According to r2SCAN+rVV10, an O atom (in C4O4W; bonded to C; one of 4 alike) of the adsorbed product of the step W(CO)5* → W(CO)4* + CO* (earlier: W(CO)6 dissociates at its bond to CO) on bare Al(111) (coverage 0.91 per nm²) (remark: the product may have lower forms) has a bond length O-C of 1.15 Å and a height above the adsorbate-free surface's top heavy atom of 4.1 Å.
According to r2SCAN+rVV10, an O atom (bonded to C and In; accepting an H bond from O; one of 6 alike) of intact adsorbed In(acac)3 on surface-hydroxylated (0001) α-Al$_2$O$_3$ (areal density of bridging OH = 15.3 nm⁻²) (surface coverage 0.73 nm⁻²) has a bond length O-C of 1.27 Å, a bond length O-In of 2.24 Å, a hydrogen-bond length from H to its acceptor (accepted from O) of 1.99 Å and a height above the adsorbate-free surface's top heavy atom of 2.5 Å.
According to r2SCAN+rVV10, an O atom (bonded to C, and to 2 Ga of the surface) of intact adsorbed acetic acid on bare β-Ga$_2$O$_3$ (010) surface (surface coverage 0.73 nm⁻²) (remark: the surface is metastable, as it has a lower form; at best metastable, as a reacted form is lower; a bond of the surface opens) has a bond length O-C of 1.42 Å, a shortest bond length O-Ga (to the surface) of 1.86 Å, a longest bond length O-Ga (to the surface) of 2.27 Å and a height above the adsorbate-free surface's top heavy atom of 0.1 Å.
At the r2SCAN level, Be on Si's site next to interstitial O in 4H-SiC [P63mc] (4H polytype, charge -1, Cs symmetry) shows a bond length O-C (at the defect) of 1.362 Å, a bond length Be-O (at the defect) of 1.774 Å and a net spin moment of 1 μB.